## clean TiN(100), surface Ti atom (bonded to 5 N, and to O of the adsorbate; level with the adsorbate-free surface's top heavy atom) beside intact adsorbed N2O, coverage 0.86 per nm²
PBEsol ΔSCF on r2SCAN+rVV10 geometries results
remark: its lab check passed, but had no case like this; its calibration, in a metal, may not carry over; at best metastable, as a reacted form is lower
Ti 2p3/2 BE (vs. EF, one-point calibration to experiment): 455.09 eV